DFT results

At the GGA-PBEsol level, V_{Al}× (site 1 of 2) in aluminum trifluoride (AlF₃) (space group Cmcm, orthorhombic) (24 atoms/cell) shows a net spin moment of the cell of 3 μB and a largest spin moment on one atom of 0.394 μB. At the r²SCAN level, NaAgRe₂O₈ (space group I4̄, tetragonal) shows a theoretical band gap of 2.48 eV. At the GGA-PBE level, a (010)-oriented surface of TiGeO₄ (space group Cmmm, orthorhombic) (thickness t = 12.9 Å) shows an ionization energy of 7.76 eV. At the PET-MAD-S 1.6 (machine-learned potential) level, a (101)-oriented surface of gamma-zirconium monohydride (space group P4₂/mmc, tetragonal) (thickness t = 5.4 Å) shows a surface energy of 1.60 J/m2. At the GGA-PBEsol level, Mo_{Ta} (site 1 of 2) in YScTa₂O₈ (space group P2, monoclinic) (substitution level 1/4) shows a lattice constant a of 4.999 Å, a lattice constant b of 5.518 Å, a lattice constant c of 5.154 Å, a mean distance from the doped site to its 6 nearest neighbours of 1.985 Å and a change in volume per atom of -2.248 %. At the GGA-PBEsol level, V_{O}× (next to 6 Zn) in MgZnO₂ (space group P3̄m1, trigonal) (48 atoms/cell) shows a mean outward shift of the defect site's first shell of neighbours of -0.077 Å and a largest shift of a host atom of 0.080 Å. At the GGA-PBEsol level, a (100)-oriented surface of cobalt monoboride (CoB) (space group Pnma, orthorhombic) (thickness t = 10.2 Å) (remark: doubtful) shows a density of states within about 0.2 eV of the Fermi level of 0.573 states/eV per atom. According to r2SCAN+D3(BJ), a (110)-oriented surface of SnSiO₄ (space group C222₁, orthorhombic) (thickness t = 5.1 Å) has a surface energy of 0.53 J/m2.